formula	system	theory	remark	C_Q(⁷¹Ga) [MHz]
a-InGaO (In:Ga = 1:2)	Ga atom (bonded to 4 O; 3.72 Å from the defect) at interstitial H (charge -1; as H on metal; nearest metals Ga at 1.8 Å, In at 2.1 Å, In at 2.4 Å, In at 3.3 Å and Ga at 3.5 Å)	HSE06 on r2SCAN geometries	such values missed their lab check; a learned potential made the glass; usually not the lowest form at this charge; includes a lasting rearrangement of the glass	23.7
a-GaZnO (Ga:Zn = 2:1)	Ga atom (bonded to 4 O at 1.82 to 1.86 Å), undefected host, quenched structure no. 6	r2SCAN with semicore states	such values missed their lab check; a learned potential made the glass; the sign means little, as η is near 1	14.3
a-GaZnO (Ga:Zn = 1:2)	Ga atom (bonded to 4 O; 3.97 Å from the defect) at an O vacancy holding one H (charge -1; as H on metal; the missing O was bonded to 3 Ga; nearest metals Ga at 1.5 Å, Ga at 1.9 Å, Ga at 2.0 Å, Zn at 2.5 Å and Zn at 3.4 Å)	HSE06 on r2SCAN geometries	such values missed their lab check; a learned potential made the glass; it may ionize in a larger cell; metals trap two of the electrons, and in HSE06 such forms are almost never as stable as charge +1	24.8
amorphous In-Ga-Zn oxide (In:Ga:Zn = 1:3:2)	Ga atom (bonded to 5 O at 1.88 to 2.09 Å), defect-free, quenched sample 6	r2SCAN with semicore states	such values missed their lab check; a learned potential made the glass	-14.5